DFT results

Compound & Symmetry & System & Theory & Remark & Result \\
\hline
stannite-type Cu₂ZnGeTe₄ & - & iridium replacing zinc (Ir_Zn), 1 in 5 & DFT-r2SCAN & doubtful & energy of substitution 1.9 eV \\
intermetallic CoPtCu₁₂ & R3̄ & - & EAM (force field) & not the ground state & C44 48.59 GPa; frequency of the highest optical mode at Γ in the computed cell 288.0 cm-1; E_mix (ref. PtCu₆ and CoCu₆, both R3̄) 4.809 meV/atom; VRH Poisson's ratio 0.288; vL (polycrystal) 4.271 km s⁻¹; S-wave velocity of the polycrystalline material 2.330 km s⁻¹ \\
Au4Al & Cmmm & (010) surface, 9.7 Å film & DFT-r2SCAN & - & avg. NN distance rNN 2.601 Å; z_max − z_min of the slab's atomic positions 7.921 Å; minimum atomic pair distance r_min 2.567 Å \\
cesium rubidium rhodium oxide CsRb₃RhO₄ & Cm & - & DFT-HSE06 & - & magnetic moment per atom 0.3 Bohr magnetons per atom \\